Task: estimate the DFT (r2SCAN) result for In4NAs2Sb (R3m).
Answer: unit-cell parameter a 4.196 Å and unit cell dimension c 41.81 Å